When Sc2ZnGeN4 in I-4 is calculated with LDA, the volume is 12.4 Å³/atom.
When AsBr6Cs2Na in Fm-3m is calculated with r²SCAN, the volume is 34.3 Å³/atom.